W4Ag (space group I4/m)
functional: rev-vdW-DF2
density of states within about 0.2 eV of the Fermi level: 0.779 states/eV per atom

FeNiCu2 (space group I-4m2)
functional: DFT-PBEsol
density of states within about 0.2 eV of the Fermi level: 0.845 states/eV per atom
mean Fermi velocity: 2.733 10⁵ m/s
spin polarisation near the Fermi level: -63.24 %
largest spin moment on one atom: 2.716 μB
magnetocrystalline anisotropy (positive for an easy axis): -0.050 meV/atom
magnetocrystalline anisotropy per volume (positive for an easy axis): -0.724 MJ/m³